First-principles data

[r2SCAN ΔSCF on r2SCAN+rVV10 geometries] amorphous Al2O3 surface at a coverage of 7.2 OH per nm², F atom (bonded to Ti; one of 3 alike) of intact adsorbed TiF4, adsorption density 0.90 nm⁻² (remark: its lab check passed, but had no case like this; one small patch, and a learned potential made the glass; the surface is metastable, as it has a lower form; partly dissociated, with a bond stretched by over 18%; a bond of the surface opens): core-level F 1s binding energy (from the vacuum level of the adsorbate-free surface, calibrated to one measured line) = 689.23 eV